Computed values

W2N3Br3 (Pm) was studied in r2SCAN+rVV10, where its mean first-shell distance ⟨R⟩ for the Br site equals 3.099 angstrom.

Within r²SCAN, K2Ge2Br4ICl (Pm) is found to have a mean first-shell distance ⟨R⟩ for the Br site of 2.500 angstrom.